DFT results

According to r2SCAN+rVV10, a short-circuited NbN(111)/Al$_{0.86}$Sc$_{0.14}$N(0001)/NbN(111) capacitor with a wurtzite film and Nb-terminated electrodes (8 cation planes thick, ordered alloy with zigzag chains of the rarer cation, rock-salt NbN strained to fit the film, abrupt single-domain model, at the interface that the polarization points away from) (remark: not checked against measurements) has a N$_{contacts}$/A for Sc(film)–Nb(electrode) of 6.6 per nm², a smallest interatomic separation between film-side Sc and electrode-side Nb of 2.75 Å and an average Sc(film)–Nb(electrode) contact distance of 3.33 Å.